Simulation summary

* bare, unpassivated amorphous HfO2, surface Hf atom (bonded to 5 O, and to Br of the adsorbate; 1.7 Å below the adsorbate-free surface's top heavy atom) beside reacted HBr (split into Br (on Hf) and H (on O)), adsorbate coverage of 0.84 per nm²: PBEsol ΔSCF on r²SCAN+rVV10 geometries (remark: its lab check passed, but had no case like this; one small patch, and a learned potential made the glass; other products may be lower; less sure for a transition metal in a compound) Hf 4f7/2 binding energy shift relative to the substrate peak 0.24 eV